crystal & system & functional & remark & result \\
\hline
α-quartz silicon(IV) oxide & germanium-carbon pair (Ge_Si–C_O), charge -1, spin 1/2, about C1 symmetry, nucleus: O with 2 Si at 1.59 to 1.63 Å, 2.76 Å from the atom with the most spin & DFT-HSE06 & - & net p spin on the atom (in its PAW sphere) 0.004 electrons \\
clean Al(110) surface after uptake of 2.2 N atoms/nm² & reaction N(g) → N(surface), simulation cell with a 0.90 nm² cross-section parallel to the surface & RPBE//r2SCAN+rVV10 & r2SCAN+rVV10 missed its lab check; a rebuilt layer, which a real surface needn't reach & mean reaction energy (from zero up to this coverage) -5.88 eV \\
reaction 2 Ni(Me-amd)2(g) + SiH3CH3(g) → Ni2Si(s) + 2 HMe-amd(g) + 2 CH3NCCH2(g) + 2 CH2NH(g) + 3/2 H2(g) + CH3(g) & HMe-amd: N,N'-dimethylacetamidine, Me-amd: N,N'-dimethylacetamidinate & CCSD(T) with measured sublimation enthalpies and rev-vdW-DF2's formation energy of the solid & - & reaction enthalpy at 298 K 3.85 eV \\
H-covered Si(001)-2×1, strained by +1.5% in its plane & reaction SiCl2(g) + H* → SiHCl2* (insertion in a surface bond) at a surface Si atom, 2.44 nm² cell & ωB97M-V//r2SCAN+rVV10 & not checked against measurements & adsorption energy before reaction (negative if bound) -0.60 eV; reaction energy (from the separated reactants to the product) -1.85 eV \\
amorphous Al2O3 with 7.2 OH/nm² & reaction [C6H4N3]* + Mo(CO)6 → [C6H4N3]Mo(CO)5* + CO at a full inhibitor layer of benzotriazole (bound by benzotriazole + OH* → C6H4N3* + H2O; 3.6 per nm²), 1.11 nm² surface unit cell, gas-phase pressure of 10 Pa & transition-state theory on HSE06-D3(BJ)//r2SCAN+rVV10 & not checked against measurements; one patch of a glass that a learned potential made; the slab has a lower form; with estimated vibrations & Arrhenius activation energy of the reaction from the adsorbed state (250 °C) 1.88 eV; log10 of the rate constant of the reaction from the adsorbed state in s⁻¹ (250 °C) -5.8; log10 of the reverse rate constant in s⁻¹ (250 °C) 4.2; log10 of the reaction probability per collision (250 °C) -17.1 \\
Langmuir–Hinshelwood step Al(CH3)(a) + H(a) → Al(a) + CH4(a) on the (111) face of Rh & - & optB88-vdW//rev-vdW-DF2 & the same calculation in rev-vdW-DF2 missed its lab check & activation barrier from the separately adsorbed reactants 1.64 eV \\
adlayer of dmbd on Ru(0001) & 1.59 nm² cell, dmbd: 2,3-dimethylbutadiene & rev-vdW-DF2 & a forced packing, past saturation; lies above a mixture of thinner and denser layers in rev-vdW-DF2 & work function (3.1 per nm²) 3.62 eV; mean Bader charge per adsorbate (3.1 per nm²) -0.56 e \\
gas-phase dissociative ionization e⁻ + RhCp(C4H6) → RhCp + 1,3-C4H6⁺ + 2 e⁻ & ligand: butadiene & r2SCAN-D4//ωB97X-D3(BJ) & not checked against measurements & thermochemical threshold energy at 0 K 12.14 eV \\
diamond (carbon) & interstitial nitrogen (N_i), +1 charge state, 1 × 10²⁰ defects per cm³, at 300 K within the relaxation time approximation, excluding scattering by free carriers & HSE06 (partly with r2SCAN force constants) + T-matrix and Boltzmann transport & the same calculation in r2SCAN missed its lab check on dopants that give free carriers; from a small supercell, whose images affect the defect strongly & phonon frequency (below which 50% of the heat is carried) 5.0 THz; phonon mean free path (below which 50% of the heat is carried) 1500 nm \\
AlH2(Me-amd) adsorbed on Ir(111) & Me-amd: N,N'-dimethylacetamidinate & detailed balance with unit sticking on RPBE//rev-vdW-DF2 & the same calculation in rev-vdW-DF2 missed its lab check on binding energies; a bond is so stretched that an adsorbate may be little more than its pieces & log10 of the desorption rate constant in s⁻¹ (200 °C) -14.8; log10 of the desorption rate constant in s⁻¹ (300 °C) -9.2; log10 of the desorption rate constant in s⁻¹ (400 °C) -5.3 \\
free-standing (100) slab of antipolar orthorhombic (Pbca) Hf0.5Zr0.5O2 with 5 cation layers & pristine surface, alternating planes of hafnium and zirconium, indexed using lattice parameters 10.0, 5.2 and 5.1 Å & one-shot HSE06 on r2SCAN+rVV10 orbitals and geometries & not checked against measurements; the k-mesh can miss a band edge & electron affinity (from the bulk band edge, face with the higher vacuum level) 3.16 eV; electron affinity (from the bulk band edge, face with the lower vacuum level) 2.87 eV \\
zinc-blende Ge0.5Si0.5 & iridium on the silicon site (Ir_Si), growth conditions chosen to minimise the dopant's formation energy, chemical potentials of -1.78 eV (Ir) and 0 eV (Si) referenced to the elements & r2SCAN with HSE06 band edges & not checked against measurements & formation energy with Fermi level at valence band top (charge +1) 2.45 eV; formation energy with Fermi level at valence band top (charge 0) 2.91 eV; formation energy with Fermi level at valence band top (charge -1) 3.82 eV; formation energy with Fermi level at valence band top (charge -2) 5.30 eV; formation energy with Fermi level in mid gap 2.91 eV \\
amorphous HfO2 with 6.7 OH per nm² & N atom (bonded to N, and to Hf of the surface) of intact adsorbed N2O, coverage 0.84 per nm² & HSE06 ΔSCF on r2SCAN+rVV10 geometries & its lab check passed, but had no case like this; one small patch, and a learned potential made the glass; less sure, as electrons probably drifted into a level that the hole pulls down & core-level N 1s binding energy (from the vacuum level of the adsorbate-free surface, calibrated to one measured line) 407.05 eV \\
a-InGaZnO4 obtained at a quenching rate of 270 K ps⁻¹ & Ga atom (neighbours O at 1.86, 1.92, 1.93 and 2.20 Å; H at 1.59 Å; nearest metal Zn at 2.94 Å; 1.59 Å from the defect) at interstitial H (charge -1; as H on metal; nearest metals Ga at 1.6 Å, Zn at 2.3 Å, Zn at 2.5 Å, In at 3.1 Å and Ga at 3.1 Å) & r2SCAN ΔSCF & not checked against measurements; a learned potential made the glass; usually not the lowest form at this charge; without the cell's charged background, about 0.2 eV higher per unit of positive charge & core-level Ga 2p binding-energy shift (relative to its element's mean in the defect-free film) -0.32 eV \\
amorphous oxide with a metal composition of In:Ga:Zn = 1:1:4 & O atom (neighbours Ga at 1.79 Å (which has 4 O), Zn at 1.93 Å (4 O), Zn at 1.94 Å (4 O); 3.59 Å from the defect) at an O vacancy (charge +2; the missing O was bonded to 1 In, 1 Ga and 2 Zn; nearest metals Ga at 2.0 Å, Zn at 2.1 Å, Zn at 2.6 Å, In at 2.7 Å and Zn at 3.2 Å) & LAK ΔSCF on r2SCAN geometries & not checked against measurements; a learned potential made the glass; includes a lasting rearrangement of the glass; without the cell's charged background, about 0.2 eV higher per unit of positive charge & core-level O 1s binding-energy shift (relative to its element's mean in the defect-free film) 0.06 eV \\
isolated Ge⁰–Sb⁰ atom pair & collision treated classically, repulsive wall only, lowest state found, as a function of relative translational energy & scalar-relativistic MP2 & not checked against measurements & momentum-transfer cross section (at 100 eV) 4.58 Å²; momentum-transfer cross section (at 300 eV) 2.95 Å² \\